Simulation summary

- an isolated pair of neutral Tl and Bi atoms, lowest electronic state found, spin-unrestricted: scalar-relativistic CCSD(T) (remark: unlike r2SCAN's) net number of unpaired spins (2.2 Å apart) 0.00
- Al$_{2}$O$_{3}$ (amorphous, 7.2 surface OH per nm²), I atom (in a molecule with no bond to the surface; accepting 2 H bonds from O) of intact adsorbed SiH2I2, adsorbed at an areal density of 0.90/nm²: r2SCAN+rVV10 (remark: one small patch, and a learned potential made the glass; the surface is metastable, as it has a lower form; partly dissociated, with a bond stretched by over 18%; a bond of the surface opens) shortest hydrogen-bond length from H to its acceptor (accepted from O) 2.51 Å, height above the adsorbate-free surface's top heavy atom 0.6 Å